Calculated properties

compound, system, theory, shortest Cl-Ir bond length between adsorbate and surface [Å]
"atomic Cl adsorbed on Ir(111), with a quarter layer of O in fcc hollows (2×2)", at an adsorbate coverage of 0.98 per square nanometre, vdW-DF2, 2.37